Task: estimate the PBEsol on r2SCAN+rVV10 geometries result for a Pca2_1 HfO2 (001) slab in vacuum (4 cation layers) (1 O²⁻ relocated to the positive face from the negative face for every 52 Å², 1 by 2 surface cell, polar direction parallel to c) (remark: not checked against measurements; it may have no barrier to the lower form; only metastable).
Answer: surface formation energy (mean of both faces) 1.95 J/m^2, energy above the bulk monoclinic (P21/c) polymorph 858.6 meV per cation and E_vac(P+ face) − E_vac(P− face) -0.83 eV

Task: estimate the RPBE//rev-vdW-DF2 result for atomic C adsorbed on Ru/Si-terminated CsCl-type RuSi(110) precovered with 12.3 Si per nm² (lateral cell area: 0.97 nm²) (remark: the same calculation in rev-vdW-DF2 missed its lab check on clean surfaces).
Answer: energy of formation from CH4(g) and H2(g) 2.35 eV and adsorption energy penalty vs. the clean surface (positive = weaker binding) -0.39 eV

Q: What does LDA on r2SCAN+rVV10 geometries give for a free-standing (101) film of 8 cation layers cut from polar orthorhombic (Pca21) Hf0.5Zr0.5O2 (polar axis c, Hf and Zr in alternate planes, with 1 HCl taken up on each face per 37 Å² cell) (remark: not checked against measurements; includes the effect of the field from its faces' net charge; it may have no barrier to the lower form; only metastable)?
A: The surface excess energy per unit area relative to the parent crystal and gaseous HCl at 0 K, averaged over both sides is 0.835 J/m^2 and the formation energy relative to monoclinic P21/c bulk and gas-phase HCl at 0 K is 283.1 meV per cation.

Q: What does r2SCAN on HSE06 geometries give for a zirconium-on-aluminum substitution in AlN (charge -1, spin 1, about C3v symmetry, nucleus: Al with 4 N at 1.85 to 1.92 Å, 3.35 Å from the atom with the most spin, mean of 3 alike) (remark: the isotropic part lacks core polarization)?
A: The ²⁷Al isotropic hyperfine coupling constant is 4.09 MHz and the ²⁷Al dipolar hyperfine coupling b (A_∥ = a_iso + 2b) is 0.25 MHz.

Q: What does ωB97X-D3(BJ) give for the oxidative addition reaction RhH(CO)3 + N2H4 → RhH(NH2)2(CO)3 in the gas phase?
A: The reaction entropy ΔS_r (298 K, 1 bar) is -151.2 J/(mol K) and the zero-point vibrational energy contribution to the heat of reaction is 0.9 kJ/mol.

Q: What does r2SCAN give for an O atom (bonded to 3 In; to 2 In and 2 Zn without the defect; 3.66 Å from the defect) at interstitial H (charge -1; as a hydroxyl; nearest metals Zn at 2.4 Å, Zn at 2.5 Å, In at 2.7 Å, In at 2.8 Å and In at 3.0 Å) in amorphous In-Zn oxide (In:Zn = 2:1) (remark: such values missed their lab check; a learned potential made the glass; metals trap two of the electrons, and in HSE06 such forms are almost never as stable as charge +1; includes a lasting rearrangement of the glass)?
A: The ¹⁷O C_Q is 3.88 MHz and the quadrupolar asymmetry parameter η_Q is 0.22.

Task: estimate the PBEsol on HSE06 geometries result for Ni on Ti's site in tetragonal SrTiO3 [I4/mcm] (charge -1, spin 1/2, about C1 symmetry, nucleus: O with 1 Ti at 1.91 Å, 1 Ni at 1.94 Å and 4 Sr at 2.66 to 2.79 Å, 1.94 Å from the atom with the most spin) (remark: some of the distortion may be the host's own).
Answer: isotropic hyperfine interaction with the oxygen-17 nucleus -14.1 MHz, A_dip(¹⁷O) (A∥ = A_iso + 2A_dip) -1.97 MHz, C_Q(¹⁷O) -4.60 MHz and Voronoi spin population of the atom 0.007 electrons

Q: What does rev-vdW-DF2//r2SCAN+rVV10 give for the reaction Hf(NMe2)3* + F* + HNMe2(g) → Hf(NMe2)4* + HF(g) at a top Hf atom (originally bonded to 6 F) on HfOF2 (amorphous) (A = 1.39 nm² per surface cell) (remark: not checked against measurements; one site of one small amorphous model)?
A: The energy of reaction for ligand uptake is 1.51 eV.

Task: estimate the r2SCAN result for an N vacancy near the Si3N4/polar-Al0.25Ga0.75N interfaces (5.0 Å on the a-Si3N4 side of interface 1, Al0.25Ga0.75N(0001) metal face, site bonded to 3 Si atoms) (remark: one site in one model; shallow levels aren't counted; includes a wider rearrangement of the stack; its rebonding leaves an atom further out short of a bond).
Answer: equilibrium trap charge state with the Fermi level at E_v of Al0.25Ga0.75N 3 e and charge state with the lowest formation energy for E_F at the CBM of Al0.25Ga0.75N -1 e

Q: What does PBEsol ΔSCF on r2SCAN geometries give for an O atom (bonded to 3 Al at 1.73 to 1.82 Å; 2.6 Å from the defect's centre; 3.7 Å into the amorphous Al2O3 from the electrode's outer plane) at N on O's site (2.1 Å into the amorphous Al2O3 from the electrode's outer plane) in a stack of metal-insulator-metal stack (amorphous Al2O3, TiN(001) electrodes) (remark: atoms' shifts narrowly missed their lab check; one small model of the interface; the stack has a lower, rebuilt form)?
A: The O 1s CLS vs. the same atom with the defect absent is -0.41 eV, the O 1s binding-energy shift excluding final-state screening, vs. the same atom with no defect is -0.39 eV and the O 1s chemical shift due to final-state effects, relative to the same atom in the defect-free system is -0.02 eV.

Q: What does r2SCAN give for ZrN [Fm-3m] (under a constant hydrostatic tension of 2 GPa, in tension along [111], other stresses relaxed, stress and strain counted from the hydrostatic state) (remark: past the first instability in r2SCAN)?
A: The lateral strain ε_lat normal to the plane containing the load axis and [1-10] at 35% longitudinal tensile strain is -3.9 %, the lateral strain ε_lat normal to the plane containing the load axis and [1-10] at 37.5% longitudinal tensile strain is -3.8 %, the lateral strain ε_lat normal to the plane containing the load axis and [1-10] at 40% longitudinal tensile strain is -3.7 %, the lateral strain ε_lat normal to the plane containing the load axis and [1-10] at 42.5% longitudinal tensile strain is -3.8 %, the lateral strain ε_lat normal to the plane containing the load axis and [1-10] at 45% longitudinal tensile strain is -3.8 % and the lateral strain ε_lat normal to the plane containing the load axis and [1-10] at 47.5% longitudinal tensile strain is -4.0 %.

Task: estimate the LAK on r2SCAN geometries result for an O atom (of a hydroxyl; neighbours Ga at 1.86 Å (which has 5 O), In at 2.16 Å (5 O); H at 1.026 Å; 1.03 Å from the defect) at interstitial H (charge +1; as a hydroxyl; nearest metals In at 2.3 Å, Ga at 2.4 Å, Ga at 2.7 Å, In at 3.0 Å and In at 3.2 Å) in amorphous In-Ga oxide (In:Ga = 2:1) (remark: such values missed their lab check; a learned potential made the glass; the sign means little, as η is near 1).
Answer: ¹⁷O C_Q -4.00 MHz and quadrupolar asymmetry parameter η_Q 0.74

Q: What does LDA on r2SCAN+rVV10 geometries give for a shorted FeCAP made of (001)-oriented Pca21 Hf0.5Zr0.5O2 and W(110) electrodes (8 cation planes thick, ordered alloy, bcc W strained to fit the film, abrupt single-domain model, polarization counted from cubic fluorite, with 1/2 N added for each outermost cation at its top interface, at the bottom electrode) (remark: the same calculation in r2SCAN+rVV10 missed its lab check; includes any change in the interface's bonding)?
A: The change in electron Schottky barrier height on polarization reversal (P away from minus toward the electrode) is -0.45 eV.

Q: What does ωB97M-V//ωB97X-D3(BJ) give for gaseous GeCl2(NEtMe) (name: dichloro(ethylmethylamido)germanium) (remark: spin-contaminated)?
A: The nitrogen 2p content of the orbital vacated by vertical electron removal is 50 %, the chlorine 3p content of the orbital vacated by vertical electron removal is 12 %, the germanium 4s content of the orbital vacated by vertical electron removal is 12 %, the germanium 4p content of the orbital vacated by vertical electron removal is 10 %, the hydrogen 1s content of the orbital vacated by vertical electron removal is 8 % and the carbon 2p content of the orbital vacated by vertical electron removal is 4 %.

Q: What does ωB97M-V/SMD//B3LYP-D4 give for Hf silicate Hf-O scission by HF with H3O⁺ (aqueous, cluster model Hf(OSiH3)2(OH)-OSiH3) (reactants plus 3 explicit H2O, preformed etchant complex conc. 1 M, incoming group attaches to the metal first) (remark: this method missed its lab check; includes the metal's uptake of water; the metal may hold too few waters; forms with a further bridge, which can be much lower, were left out)?
A: The electronic energy of the entrance-channel complex relative to the separated-reactant asymptote is -153.1 kJ/mol, the E_el(TS1) − E_el(separated reactants) for Hf–F bond formation with H transfer is -126.3 kJ/mol, the first-intermediate electronic energy (after the metal binds a new group other than water, before bond cleavage) referenced to the reactants at infinite separation is -176.6 kJ/mol, the electronic energy change from the isolated reactants to transition state 2 (hydrogen transfer) is -173.3 kJ/mol, the ΔE_el of INT2 vs. separated reactants (scissile bond intact, new non-aqua ligand on the metal) is -185.8 kJ/mol and the third-step (Hf–O bond scission) transition-state electronic energy relative to the reactants at infinite separation is -167.4 kJ/mol.

Q: What does r2SCAN+rVV10 give for layered hexagonal phase of AlN containing zinc at 16.7% and zirconium at 16.7% of the cation sites, constrained to stay flat (epitaxial constraint: wurtzite-phase (0001), biaxial strain -3%, single quasirandom configuration, Al32Zn8Zr8N48)?
A: The cell volume normalized per cation site is 21.19 Å3, the c/a axial ratio is 1.605 and the half the trace of the in-plane stress tensor (tensile positive) is -32.4 GPa.

Q: What does ωB97X-V give for the first-order saddle point on the gas-phase protolysis pathway from RuO(NH2)2F2 + NH3 to RuO(NH2)3F + HF (on the singlet potential energy surface)?
A: The modulus of the imaginary frequency ω‡ is 560 cm⁻¹ and the total Hirshfeld charge of the reactant 1 fragment is -0.15 e.

Task: estimate the DD-r2SCAN result for a sodium-on-calcium substitution next to a sodium-on-calcium substitution in cubic CaF2 (most stable geometry for each charge state) (remark: the spin is unsure; not checked against measurements).
Answer: relaxation volume ΔV_rel of the +1 charge state, Fermi energy at the valence band edge 6.2 Å3 and defect relaxation volume in charge state +1 at E_F = E_CBM 17.5 Å3

Q: What does r2SCAN give for an O atom (bonded to 2 Ga and 1 Zn at 1.84 to 1.96 Å) in amorphous oxide with a metal composition of In:Ga:Zn = 3:1:1 (pristine, quenched model 6) (remark: such values missed their lab check; a learned potential made the glass)?
A: The ¹⁷O C_Q is 6.00 MHz and the quadrupolar asymmetry parameter η_Q is 0.35.

Q: What does r2SCAN give for a Zn atom (bonded to 4 O; 2.85 Å from the defect) at interstitial H (charge +1; as a hydroxyl; nearest metals Zn at 2.4 Å, Zn at 2.4 Å, Zn at 2.4 Å, Ga at 2.6 Å and Zn at 2.8 Å) in amorphous Ga-Zn oxide (Ga:Zn = 1:2) (remark: not checked against measurements; a learned potential made the glass; includes a lasting rearrangement of the glass; without the cell's charged background, about 0.2 eV higher per unit of positive charge; with the core hole its sign may differ)?
A: The initial-state ΔBE(Zn 1s) vs. the Zn mean in the defect-free film is -0.55 eV and the initial-state contribution to the Zn 1s binding energy shift, referenced to the same atom with no defect present is 0.18 eV.

Task: estimate the r2SCAN result for a Ga atom (neighbours O at 1.84, 1.89 and 1.95 Å; nearest metal In at 2.97 Å; 1.75 Å from the defect) with the most spin in its sphere at an O vacancy with one H 2.0 Å away (charge 0; as H on metal; the missing O was bonded to 1 In, 1 Ga and 1 Zn; the metals nearest to the vacant site are Ga at 1.7 Å, In at 2.3 Å, Zn at 2.6 Å, Zn at 2.9 Å and Ga at 3.4 Å) in amorphous oxide with a metal composition of In:Ga:Zn = 2:1:1 (remark: a learned potential made the glass; this form is never the stable one in HSE06).
Answer: integrated s spin density within the atom's PAW sphere 0.131 electrons, p-orbital spin population in the atom's PAW sphere 0.123 electrons and net spin of d character in the atom's projector augmented-wave sphere 0.000 electrons

Task: estimate the ωB97M-V//ωB97X-D3(BJ) result for the gas-phase abstraction RhH(CO)4 + NH2 → Rh(CO)4 + NH3.
Answer: Eckart tunnelling correction κ for the highest-energy TS at 100 °C 1, Eckart tunnelling correction κ for the highest-energy TS at 200 °C 1, Eckart tunnelling correction κ for the highest-energy TS at 300 °C 1 and Eckart tunnelling correction κ for the highest-energy TS at 400 °C 1

Q: What does r2SCAN give for Ta migration by the vacancy mechanism in NbAl3 [I4/mmm] (on Al's site, paired with a vacancy of Al)?
A: The Bader charge on Ta at the saddle point is -0.11 e, the transition-state tantalum magnetic moment is 0 μB, the transition-state relaxation volume is 3.5 Å3, the nearest tantalum-aluminum distance at the transition state is 2.76 Å and the nearest tantalum-niobium distance at the transition state is 2.80 Å.

Q: What does LAK on r2SCAN geometries give for wurtzite CdSe (P63mc) with Br on 2.78% of the Se sites (4.9×10²⁰ cm⁻³) (periodic array of neutral dopants, at the undoped r2SCAN+rVV10 lattice, no spin-orbit coupling) (remark: not checked against measurements)?
A: The Fermi-surface band velocity as a fraction of the undoped band's, corrected for folding by the dopant superlattice is 0.99, the Bloch spectral weight of the unfolded band at the Fermi level E_F is 98 %, the Br-derived fraction of the band at the Fermi level E_F is 1.4 % and the projected weight of the undoped band on the atom to be replaced, at the Fermi surface is 1.5 %.